[r²SCAN] crystalline MoAlC2 electrode on a-HfSiO4, with 4.5 O/nm² at the interface (remark: a learned potential made the glass): work function of the metal surface exposed by separating the interface = 5.168 eV
[r²SCAN+rVV10] δ-TaNi3(001)/rhombohedral AlF3(10-11) interface: shortest interfacial contact distance = 1.95 Å, dipole-induced potential shift at the interface = -2.32 eV
[r²SCAN+rVV10] GeSe/phosphorene bilayer: areal binding energy = 20.95 meV/Å², vertical distance between the layers = 3.336 Å, interface dipole (ID) = -0.047 eV
[r²SCAN] Cr3Ru electrode on a-Al2O3 (remark: a learned potential made the glass): work function of the metal surface exposed by separating the interface = 4.133 eV, W_sep (unrelaxed) = 2.347 J/m^2
[r²SCAN+rVV10] face-centered cubic Ac(100)/hexagonal CuScO2(11-20) interface (remark: this method failed a lab check: work of separation): W_sep = 3.10 J/m^2
[HSE06+SOC] Al0.3125Ga0.6875Sb/In0.9375Ga0.0625As heterojunction, strained to In0.9375Ga0.0625As (001): conduction band offset (In0.9375Ga0.0625As relative to Al0.3125Ga0.6875Sb) = -1.216 eV, valence band offset (Al0.3125Ga0.6875Sb relative to In0.9375Ga0.0625As) = 0.535 eV, calculated energy gap of Al0.3125Ga0.6875Sb = 0.997 eV, calculated energy gap of In0.9375Ga0.0625As = 0.317 eV
[r²SCAN+rVV10] cubic HoTe(100)/cubic Y3Al5O12(100) interface (remark: this method failed a lab check: work of separation): W_sep = 1.15 J/m^2
[r²SCAN+rVV10] cubic Nb3Al2C(110)/cubic InP(110) interface: shortest interfacial contact distance = 2.28 Å, dipole-induced potential shift at the interface = -0.55 eV
[r²SCAN+rVV10 with HSE06 band edges] P63/mmc AuSn(10-11) on I41/amd TbAsO4(100) (remark: this method failed a lab check: a barrier's change between two metals on one substrate; 4f levels left out): n-SBH = 1.42 eV, p-SBH = 4.58 eV
[r²SCAN with HSE06 band edges] BaSi on Si(001), with segregated Se (remark: this method failed its lab check): n-SBH = 0.38 eV, p-SBH = 0.74 eV
[r²SCAN+rVV10] orthorhombic TiGe2(010)/foordite SnNb2O6(001) interface (remark: this method failed a lab check: work of separation): W_sep = 1.05 J/m^2
[r²SCAN+rVV10] tetragonal WSi2(001)/cubic CaTe(100) interface (remark: this method failed a lab check: work of separation): W_sep = 1.01 J/m^2
[r²SCAN with hybrid band edges] a-Lu2O3 in contact with single-layer WSe2 (remark: a learned potential made the glass; this method failed its lab check): electron injection barrier = 2.285 eV, hole injection barrier = 1.447 eV
[HSE] Si→S substitution at the TiSi(010)/Si(110) junction interface, 1.59×10¹⁴ per cm² (remark: the contact is strongly strained; an idealized interface; the same calculation in r2SCAN failed its lab check): energy change on moving the impurity from the main interface site to a substitutional site in the silicon interior = 2.62 eV, relative energy (Si site in the 3rd Si atomic layer vs. main interface site) = 1.81 eV, relative energy E_rel on a lattice site in the 1st atomic plane of Si (main interface site taken as zero) = 0.00 eV, dopant energy on the Si sublattice deep inside TiSi, relative to the primary interface site = 1.15 eV
[r²SCAN+rVV10] t-ZrO2(100) (distorted by relaxation)/cubic CoSi2(110) interface, which rearranged (remark: an idealized interface; this method failed its lab check): inverse interfacial capacitance density in the optical limit = 0.5 m²/F, added EOT (electronic response only) = 0.2 Å
[r²SCAN+rVV10] β-Ta2N(10-10)/tetragonal Sr3SiO5(110) interface (remark: this method failed a lab check: work of separation): W_sep = 2.09 J/m^2